hexagonal Li2SO [P6_3mc] by DFT-PBE -> density 2.031 g/cm³, mean distance to the nearest neighbour 2.032 Å, lattice constant a 3.668 Å, lattice constant c 8.690 Å, mean distance from O to its nearest neighbour 1.760 Å, mean distance from S to its nearest neighbour 1.760 Å
cubic ordered Zn0.25Hg0.75Te [P-43m] by DFT-PBEsol -> density 7.421 g/cm³, mean distance to the nearest neighbour 2.715 Å, lattice constant a 6.411 Å, mean distance from Hg to its 4 nearest neighbours 2.819 Å, mean distance from Zn to its 4 nearest neighbours 2.653 Å